At the PBEsol level, Ag₆Cu [R-3m] shows a volume of 16.0 Å³/atom.
According to PBEsol, NaLi3Mn2Br4Cl4 [Pm] has a volume of 22.2 Å³/atom.